{"compound": "freestanding HfO2 membrane with (100) faces and 8 cation layers, derived from the tetragonal P42/nmc polymorph", "system": "indexing cell 3.6 Å × 3.6 Å × 5.2 Å, H2O uptake of 1 per 37 Å² per side", "method": "one-shot HSE06 on r2SCAN+rVV10 orbitals and geometries", "remark": "not checked against measurements", "parent bulk phase energy with the monoclinic (P21/c) bulk set to zero [meV per cation]": 155.5}
{"compound": "a-InGaZnO4 (cooling rate 3 K/ps)", "system": "Zn atom (bonded to 4 O; to 5 O without the defect; 2.55 Å from the defect) at an O vacancy holding two H (charge +2; as one H on metal and a hydroxyl; the missing O was bonded to 3 In and 1 Zn; nearest metals In at 2.1 Å, In at 2.1 Å, In at 2.6 Å, Zn at 2.7 Å and Ga at 3.2 Å)", "method": "HSE06 on r2SCAN geometries", "remark": "such values missed their lab check; a learned potential made the glass", "⁶⁷Zn quadrupolar coupling constant C_Q [MHz]": 26.4}